Calculated properties

low-density a-InGaZnO<sub>4</sub> model with ρ = 5.24 g·cm⁻³, O atom (bonded to 3 Ga at 1.87 to 1.91 Å), no defects, quench #4 by HSE06 on r2SCAN geometries (remark: such values missed their lab check; a learned potential made the glass) → oxygen-17 quadrupolar coupling C_Q 5.87 MHz